Simulation summary

A sheet of Bi₂SSeTe (R3m) (2 monolayers) was studied in DFT-LDA (remark: doubtful), where its ionization potential equals 5.19 eV. CdBeSeTe (P3m1) was studied in HSE, where its theoretical widest gap near the Fermi level equals 2.153 eV and its theoretical gap between filled and empty levels equals 2.153 eV. The (11-20) surface of LuSi2 (P6/mmm) (4.1 Å film) was studied in GGA-PBE, where its mean distance to the nearest neighbour equals 2.620 Å, its distance between the film's outermost nuclei equals 2.209 Å and its shortest distance between two atoms equals 2.441 Å. Within HSE, the neutral Al vacancy (V$_{Al}$) (site 2 of 2) in Al$_{2}$GaScN$_{4}$ (Pm) (supercell size: 32 atoms) is found to have a theoretical widest gap near the Fermi level of 2.200 eV, a theoretical gap between filled and empty levels of 1.279 eV, a net spin moment of the cell of 3 μB and a largest spin moment on one atom of 0.559 μB.